Computed values

| formula | space group | case | functional | remark | mean atomic volume [Å^3/atom] |
|---|---|---|---|---|---|
| ordered Sn₁.₅Ge₁.₅N₄ | #174 | -1% biaxial strain in the (0001) plane | SevenNet-l3i5 (machine-learned potential) | - | 14.6 |
| ordered MgSe₀.₇₅Te₀.₂₅ | #156 | - | DFT-PBEsol | doubtful | 27.8 |
| SbNiS₃ | #12 | - | DFT (LDA) | - | 18.5 |
| MgSnN₂ | #166 | - | MACE-MPA-0 (machine-learned potential) | - | 15.8 |